First-principles data

We ran DFT (r2SCAN) on SrBi2O6 (P-31m) and found that its mass density is 6.92 g cm⁻³, its energy above the lowest-energy combination of other phases is 21 meV atom⁻¹ and its cohesive energy of the solid is 4.09 eV per atom.

When Pb7HgTi8O24 (P4mm) is calculated with B3LYP, the mass density is 7.05 g cm⁻³ and the energy above the lowest-energy combination of other phases is 31 meV atom⁻¹.

We ran DFT (r2SCAN) on Y2GeS (R-3m) and found that its mass density is 4.97 g cm⁻³, its energy above the lowest-energy combination of other phases is 36 meV atom⁻¹, its cohesive energy of the solid is 5.46 eV per atom and its DOS at the Fermi level is 0.17 per eV per atom.

We ran PBE0 on Cu4Al7SbO16 (P2/m) and found that its mass density is 4.95 g cm⁻³ and its energy above the lowest-energy combination of other phases is 88 meV atom⁻¹.

When Zr3TiO8 (P1) is calculated with r²SCAN+rVV10, the mass density is 5.48 g cm⁻³, the energy above the lowest-energy combination of other phases is 23 meV atom⁻¹ and the cohesive energy of the solid is 7.48 eV per atom.

When Ca8La8Mn7Fe8HfO48 (P1) is calculated with r²SCAN+U, the mass density is 5.80 g cm⁻³ and the energy above the lowest-energy combination of other phases is 9 meV atom⁻¹.

We ran r²SCAN+rVV10 on In2TeS2 (Cc) and found that its mass density is 4.77 g cm⁻³, its energy above the lowest-energy combination of other phases is 64 meV atom⁻¹ and its cohesive energy of the solid is 3.38 eV per atom.

When YPt2Al2 (P4/nmm) is calculated with DFT (r2SCAN), the mass density is 9.74 g cm⁻³, the energy above the lowest-energy combination of other phases is 8 meV atom⁻¹, the cohesive energy of the solid is 5.74 eV per atom and the DOS at the Fermi level is 0.58 per eV per atom.

We ran DFT (r2SCAN) on SmPd3Te4 (Pm-3n) and found that its mass density is 7.68 g cm⁻³, its energy above the lowest-energy combination of other phases is 115 meV atom⁻¹ and its DOS at the Fermi level is 0.35 per eV per atom.

When SiSe (Pmna) is calculated with DFT (r2SCAN), the mass density is 3.19 g cm⁻³, the energy above the lowest-energy combination of other phases is 62 meV atom⁻¹ and the cohesive energy of the solid is 3.93 eV per atom.

When C6O3N6 (P21) is calculated with r²SCAN+rVV10, the mass density is 1.81 g cm⁻³, the energy above the lowest-energy combination of other phases is 736 meV atom⁻¹ and the cohesive energy of the solid is 5.27 eV per atom.

We ran DFT (r2SCAN) on NiPdSi2 (Pmn2_1) and found that its mass density is 6.85 g cm⁻³, its energy above the lowest-energy combination of other phases is 68 meV atom⁻¹, its cohesive energy of the solid is 4.96 eV per atom and its DOS at the Fermi level is 0.26 per eV per atom.

When PbNi2V2O8 (I4_1cd) is calculated with r²SCAN+U, the mass density is 5.83 g cm⁻³ and the energy above the lowest-energy combination of other phases is -12 meV atom⁻¹.

When AgOF (Immm) is calculated with r²SCAN+rVV10, the mass density is 6.10 g cm⁻³, the energy above the lowest-energy combination of other phases is 39 meV atom⁻¹ and the cohesive energy of the solid is 3.06 eV per atom.

When VMnP2 (Pmc2_1) is calculated with DFT (r2SCAN), the mass density is 5.01 g cm⁻³, the energy above the lowest-energy combination of other phases is 19 meV atom⁻¹, the cohesive energy of the solid is 4.38 eV per atom and the DOS at the Fermi level is 0.48 per eV per atom.

We ran DFT (r2SCAN) on Tl2GeS3 (P-1) and found that its mass density is 5.75 g cm⁻³, its energy above the lowest-energy combination of other phases is -5 meV atom⁻¹ and its cohesive energy of the solid is 3.33 eV per atom. As measured, it has a density of 5.95 g/cm³ (triclinic, calculated from measured cell, X-ray).